DFT results

| Crystal | Symmetry | Theory | Result | measured |
|---|---|---|---|---|
| Cd₄BeTe₅ | #82 | phonons at Γ and the response to a field (r2SCAN+rVV10) | εs (AMSET input) 10.4; effective energy of the polar optical phonons 21 meV | - |
| MoCr₂C | #63 | r2SCAN | ρ(300 K) for 8 nm × 8 nm wire (r2SCAN, SOC-corrected where applicable) 38.3 uOhm cm; Drude relaxation time at 300 K (r2SCAN, with any spin-orbit correction) 7.1 fs; electrical resistivity due to phonon scattering at 77 K in the Ziman approximation, using r2SCAN with any correction for spin-orbit interaction 4.24 uOhm cm; ħω_p (r2SCAN, incl. any SOC correction) 3.81 eV; phonon-limited TCR at 300 K 0.411 % per K; ratio of worst-direction to best-direction resistivity in r2SCAN, after any SOC correction 3.25 | - |
| BiNbO4 | C2/c | HSE06 | magnetic moment per atom 0.00 μB/atom | - |
| Pb₂PoTe | #141 | HSE06 | theoretical electronic band gap 0.87 eV | - |
| CdO₂ (cadmium peroxide) | #64 | r2SCAN | theoretical electronic band gap 1.26 eV | - |
| Ba₃LaIr | #123 | r2SCAN, for the best-conducting or the mean polarisation | lowest plasmon energy (best-conducting or mean polarization) 8.53 eV | - |
| NaLiBeF₄ | #62 | r2SCAN | static εr 5.7 | - |
| MoBO₃ | #63 | r2SCAN+U | largest site-resolved magnetic moment 1.80 μB; magnetisation μ0M 0.00 T; magnetic energy difference ΔE = E_other − EFM (lowest-energy other order) -17 meV per magnetic atom | - |
| LiBe₁₅C₈ | #216 | r2SCAN | ρ_calc 2.41 g cm⁻³; cohesive energy per atom 5.20 eV atom⁻¹; density of states at the Fermi level 0.096 per eV per atom | - |
| defect chalcopyrite mercury indium selenide | - | a fit to the RPA's screening (on r2SCAN's bands) | screening wavenumber 1.18 Å⁻¹ | - |
| TaNbO₃F₃ | #160 | PBEsol | rigidity modulus 66 GPa; Young's modulus 173 GPa | - |
| Sc6Ti2O13 | Amm2 | r2SCAN | mean infrared-active phonon frequency 196 cm⁻¹ | - |
| CuRuSe₄ | #14 | r2SCAN | volume 18.5 Å3/atom | - |
| K2SrHgSb2 | Pmc21 | r2SCAN+rVV10 | volume 33.0 Å3/atom | - |
| BaAgAlAs₂ | #66 | HSE06 | theoretical min. direct gap 0.98 eV; ρ_calc 5.78 g cm⁻³; energy relative to competing phases 0 meV per atom | - |
| WO₃ (tungsten trioxide) | #4 | r2SCAN, of the electrons alone, at long wavelengths | optical refractive index 2.288; birefringence Δn 0.311 | WO3 (P21/c): refractive index 2.3, size of the birefringence 0.42 (single crystal, 298 K, maximum birefringence, modified Chaulnes method) |